Q: What does PBEsol give for the (110) face of tetragonal Co$_3$Ga$_2$Al [P4/mmm] (6.0 Å thin film)?
A: The near-Fermi-level density of states (DOS, window half-width ≈ 0.2 eV) is 0.961 states/eV per atom.

Q: What does SCAN+rVV10 give for a neutral S monovacancy (3-fold site) in triclinic GaSeS [P1] (pure-element reservoirs, 36-atom supercell) (remark: doubtful: it includes the strain energy of another functional's geometry)?
A: The formation enthalpy is 2.65 eV.

Task: estimate the LDA result for the (100) face of tetragonal InPO$_4$ [I-4] (7.8 Å thin film).
Answer: electron affinity (EA) 5.27 eV

Task: estimate the PBEsol result for cubic Ti$_4$MnSe$_8$ [F-43m].
Answer: elastic stiffness coefficient c$_{44}$ 23.23 GPa, largest on-site spin moment 3.928 Bohr magnetons, Poisson's ratio (Hill) 0.352, longitudinal sound velocity v$_l$ (polycrystalline) 3.861 km/s, transverse wave speed c$_T$ in a polycrystalline solid 1.846 km/s and θ$_D$ from elastic constants 222.5 K

Task: estimate the TM result for tetragonal Ca$_5$Au$_4$Ge [P4/mmm].
Answer: near-Fermi-level density of states (DOS, window half-width ≈ 0.2 eV) 0.578 states/eV per atom

Task: estimate the r2SCAN result for Al substituting for Ge in Fe13Ge3 [Pm-3m] (1 in 6).
Answer: near-Fermi-level density of states (DOS, window half-width ≈ 0.4 eV) 0.629 states/eV per atom, spin polarisation near the Fermi level -43.35 %, total magnetization of the cell 66.41 Bohr magnetons and largest on-site spin moment 2.853 Bohr magnetons

Q: What does PET-OMat-S (machine-learned potential) give for ZrTiPt2Se6Te2 [Cm] (remark: doubtful: it includes the strain energy of another functional's geometry)?
A: The ΔE$_{mix}$ vs. P3m1 ZrPtSe$_3$Te and P3m1 TiPtSe$_3$Te is 2.657 meV per atom.

Task: estimate the revTPSS result for trigonal Cs$_2$MgCrH$_6$ [P-3m1].
Answer: largest on-site spin moment 1.944 Bohr magnetons

Task: estimate the WC result for the (100) face of monoclinic Co$_3$Ag$_2$Al [C2/m] (12.2 Å thin film).
Answer: electron work function 3.99 eV

Task: estimate the vdW-DF2 result for the (100) face of tetragonal SrAg$_2$GeSi [I4mm] (8.7 Å thin film).
Answer: electron work function 4.13 eV

Task: estimate the PBEsol result for tetragonal CaAu$_2$GaAl [P4/nmm] (remark: without LO-TO splitting).
Answer: highest phonon wavenumber at q = 0 (without LO–TO splitting) 287 cm-1

Task: estimate the MACE-MPA-0 (machine-learned potential) result for a neutral Cl vacancy in CsMnBiCl6 [P312] (27-atom cell, from the pure elements).
Answer: formation enthalpy 2.39 eV

Q: What does HSE06 give for hexagonal TaSnSe$_2$ [P-6m2]?
A: The near-Fermi-level density of states (DOS, window half-width ≈ 0.2 eV) is 0.314 states/eV per atom and the ⟨v$_F$⟩ is 5.811 10⁵ m/s.

Q: What does r2SCAN+SOC give for a two-dimensional (2D) nanosheet of orthorhombic MoReSe$_4$ [Pmmn] (N = 2 layers)?
A: The near-Fermi-level density of states (DOS, window half-width ≈ 0.2 eV) is 0.470 states/eV per atom.

Q: What does HSE06 give for tetragonal KNaGdTaO$_5$ [P4/nmm]?
A: The magnetization M is 0.78 μB per atom.

Task: estimate the HISS result for the (100) face of orthorhombic TiCu$_2$ [Cmcm] (3.9 Å thin film).
Answer: calculated band-gap energy 0.00 eV